Calculated properties

At the DFT (r2SCAN) level, an In atom (bonded to 5 O and 1 H; to 6 O without the defect; 2.08 Å from the defect) at an O vacancy with one H 2.5 Å away (charge -1; as H on metal; the missing O was bonded to 3 In; the metals nearest to the vacant site are In at 1.9 Å, In at 2.2 Å, In at 2.4 Å, In at 2.5 Å and Ga at 3.6 Å) in a-InGaZnO (In:Ga:Zn = 5:1:6) (remark: such values missed their lab check, which had only other elements; a learned potential made the glass; it may ionize in a larger cell; metals trap two of the electrons, and in HSE06 such forms are almost never as stable as charge +1; includes a lasting rearrangement of the glass) shows a ¹¹⁵In C_Q of 243 MHz and a η (EFG) of 0.89.
According to r2SCAN with HSE06 band edges, a boron interstitial (B_{i}) in zincblende ZnS (remark: a lower state may be missing; the host's gap may be too narrow) has a donor level (0/1+) above E_v of 2.13 eV, a donor level (0/1+) below E_c of 1.25 eV, an acceptor level (1-/0) above E_v of 2.84 eV and an acceptor level (1-/0) below E_c of 0.54 eV.
At the LAK with a full core hole on r2SCAN geometries level, an O atom (neighbours Ga at 1.86 Å (which has 4 O), Ga at 1.92 Å (3 O), Ga at 1.98 Å (5 O); 2.4 Å from the defect) at an O vacancy (charge 0; the missing O was bonded to 1 In and 2 Ga; nearest metals In at 1.4 Å, Ga at 1.5 Å, Ga at 2.5 Å, In at 3.4 Å and Ga at 3.6 Å) in amorphous In-Ga oxide (In:Ga = 1:5) (1 eV broadening, energy scale calibrated to ZnO's measured peak) (remark: such values missed their lab check; a learned potential made the glass) shows an O K-edge absorption onset at a cross section of 0.25 Mb of 532.32 eV, a center of gravity of the O K-edge absorption from 528 to 548 eV of 538.78 eV, a 1st peak energy in O K-XANES (of 3 peaks) of 533.7 eV, an O K-edge NEXAFS peak energy (2nd peak out of 3) of 535.3 eV and an E_peak (O K-edge absorption, peak 3 of 3) of 541.4 eV.
At the r2SCAN + harmonic transition-state theory level, an O vacancy near the interface of SiO2 on Si-strained Si0.75Ge0.25(001) (5.7 Å into the amorphous SiO2 from interface 1, total charge 0, reaction: Si-Si + HCl → Si-Cl + H-Si) (remark: one path at one site in one model; an end point may not be fully relaxed; may include a change elsewhere in the stack; more than one step, with one saddle converged; only H's modes are counted; no tunnelling; not checked against measurements) shows a H/D KIE for the reverse step at 125 °C of 2.6 and a H/D KIE for the reverse step at 400 °C of 1.9.
According to r2SCAN with HSE06 band edges, a tantalum-on-silicon substitution (TaSi) in β-Si3N4 [P63/m] (remark: a charge may not be stable; the carriers may be the host's own; this method missed its lab check) has a lowest charge state that is stable of -4 e.
At the DD-PBE0 on HSE06 geometries level, Cl on O's site next to Mg on Zr's site in monoclinic ZrO2 [P21/c] (charge -2, spin 1/2, on the O site with 3 Zr at a mean 2.09 Å, about C1 symmetry) shows a summed spin population Σρ(Cl) of 0.01 electrons, a summed spin population Σρ(Mg) of 0.00 electrons, a summed spin population Σρ(O) of 0.29 electrons and a summed spin population Σρ(Zr) of 0.70 electrons.
According to harmonic transition-state theory on optB88-vdW//rev-vdW-DF2, the decomposition of surface-bound MoO2I2 to surface-bound MoO2I and I on Mo(110) already carrying 5.3 I adatoms per nm² (lateral cell area: 1.12 nm²) (remark: the same calculation in rev-vdW-DF2 missed its lab check on clean surfaces' barriers; the layer rearranges into a higher form than its reference, and a lower one may exist; no saddle, and the path may rise further; may be too fast, as any rise to the separated fragments isn't counted) has a log10 of the forward rate coefficient in s⁻¹ at 200 °C of 6.0, a log10 of the forward rate coefficient in s⁻¹ at 300 °C of 7.1, a log10 of the forward rate coefficient in s⁻¹ at 400 °C of 7.9 and a decadic logarithm of the reactive sticking coefficient at 300 °C in the absence of blocking by the layer of 0.0.
According to r2SCAN+rVV10, a single adatom of Co on the Cu(100) substrate capped with one pseudomorphic Zn layer (remark: the adatom is metastable, as it's lower once it enters or rearranges the surface; the adatom is partly embedded, or the surface buckles under it; probably depends on the cell's size; the added element's arrangement is assumed) has an adatom–surface-atom exchange energy of -0.522 eV.
At the r2SCAN on HSE06 geometries level, the aluminum-lanthanum pair (AlHf–LaHf) in ZrHfO4 [Pc] (polar orthorhombic phase, Hf and Zr in alternate (001) planes, charge -1, spin 1/2, about C1 symmetry, nucleus: Zr with 7 O at 2.02 to 2.28 Å, 2.28 Å from the atom with the most spin) (remark: this charge is never the stable one; the isotropic part lacks core polarization; in a test radical the isotropic part was over 25% off the all-electron value) shows an axial hyperfine parameter b of ⁹¹Zr (defined by A∥ = a + 2b) of 0.37 MHz.
According to PBEsol on HSE06 geometries, the zirconium-vacancy pair (ZrAl–VAl) in wurtzite AlN (charge +1, spin 3/2, about Cs symmetry, nucleus: Al with 4 N at 1.87 to 1.88 Å, 1.88 Å from the atom with the most spin, mean of 2 alike) (remark: the ground state is unsure) has an e²qQ/h of ²⁷Al of 2.76 MHz and a N↑ − N↓ in the atom's Voronoi cell of 0.002 electrons.
According to G0W0@ωB97X-D3(BJ)//ωB97X-D3(BJ), gaseous PtOBr (name: bromooxoplatinum) (remark: not checked against measurements; a ground state's spin is unsure; spin-contaminated) has an E_B of occupied level 19 (numbered from the HOMO, degenerate levels grouped) of 30.7 eV.
According to ωB97M-V/SMD//B3LYP-D4, HF-mediated aqueous cleavage of the Hf-O bond, doped/mixed HfO2 cluster model Hf(OH)3-OZr(OH)3 (3 additional explicit waters, etchant concentration 1 mol/L, via initial coordination of the entering group to the metal) (remark: this method missed its lab check; the metal has fewer neighbors than in many solids, so may react far more easily than its film; the metal may hold too few waters; ωB97M-V's barriers on metals are below measured ones; forms with a further bridge, which can be much lower, were left out) has a ΔE‡_elec(gas) contribution to ΔG‡ (25 °C) of 82.2 kJ mol⁻¹, a contribution of implicit solvation to the free energy of activation at 25 °C of -28.4 kJ mol⁻¹, a contribution of the zero-point energy change to the free energy of activation at 25 °C of -2.6 kJ mol⁻¹, a thermal enthalpy contribution to the Gibbs free energy of activation at 25 °C of -2.8 kJ mol⁻¹ and an entropic component of the activation free energy (−TΔS, 25 °C) of 4.5 kJ mol⁻¹.